First-principles data

Calculations on AgPbSeF (P4/nmm) with DFT-HSE06 yield a calculated VBM–CBM gap of 1.95 eV. With r2SCAN+SOC, we obtain for In1 N1 Ti2 (11$\bar{2}$0) (R3m) (7.6 Å thick) (remark: doubtful: it includes the strain energy of another functional's geometry) a surface energy σ of 1.90 J m-2.